{"compound": "monoclinic InZr2", "space_group": "C2/m", "method": "r²SCAN", "ρλ along the worst axis [×10⁻¹⁶ Ω m²]": 44.1}